Compound & System & Theory & Shortest bond from adsorbate O to surface Ir [Å] & Longest C-H bond length within the adsorbate [Å] & C-C bond length within the adsorbate [Å] & C-O bond length within the adsorbate [Å] & O-H bond length within the adsorbate [Å] \\
\hline
CH$_{3}$CH$_{2}$OH* on hfac-precovered Ir(111) (1.9 hfac/nm²) & 1.61 nm² cell, hfac: hexafluoroacetylacetonate & rev-vdW-DF2 & 2.17 & 1.11 & 1.51 & 1.47 & 1.00 \\